Simulation summary

crystal; symmetry; theory; remark; result
tetragonal Ti5MoIn2; I4/mmm, No. 139; r2SCAN; metallic, and in good metals electrons carry most of the heat; "bulk over shear modulus 2.26; longitudinal sound speed 5.45 km/s; transverse sound speed 2.87 km/s; mean sound speed 3.21 km/s; Debye temperature 367 K; minimum lattice thermal conductivity 0.92 W/(m K)"
tetragonal LaNbMnGe2; I-4m2, No. 119; r2SCAN; -; "interband ε2 (0.5 eV) 46; interband ε2 (0.75 eV) 33; interband ε2 (1 eV) 22; interband ε2 (1.25 eV) 22; interband ε2 (1.5 eV) 20; interband ε2 (2 eV) 19"